Simulation summary

Q: What does r²SCAN give for MgNi2P2 (I4/mmm)?
A: The average volume per atom is 13.1 Å3/atom.